{"formula": "aqueous [GeF5-F]²⁻", "case": "prior to attack on the bond marked by the dash", "xc": "B3LYP-D4/C-PCM", "remark": "continuum solvation is poor at so high a charge", "Ge–F(leaving group) distance [Å]": 1.834}
{"formula": "gaseous GeF(OH)", "case": "name: fluoro(hydroxo)germanium", "xc": "ωB97X-D3(BJ)", "Ge-F internuclear distance [Å]": 1.770, "Ge-O internuclear distance [Å]": 1.771, "fluorine–germanium–oxygen angle [deg]": 97}
{"formula": "gaseous GeF(NH2)3⁻", "case": "doublet, anion of: triaminofluorogermane", "xc": "ωB97X-D3(BJ)", "remark": "the ion is at best metastable", "Ge-F internuclear distance [Å]": 1.919, "length of the shortest bond between central Ge and ligand N [Å]": 1.890, "longest center-to-ligand Ge–N distance [Å]": 1.979, "minimum F-Ge-N angle [deg]": 91, "largest ∠F–Ge–N [deg]": 174, "N-Ge-N bond angle (min.) [deg]": 93}
{"formula": "gaseous GeFBr⁺", "case": "doublet, cation of: bromofluorogermylene", "xc": "ωB97X-D3(BJ)", "Ge-F internuclear distance [Å]": 1.686, "Ge-Br internuclear distance [Å]": 2.227, "bromine–germanium–fluorine angle [deg]": 118}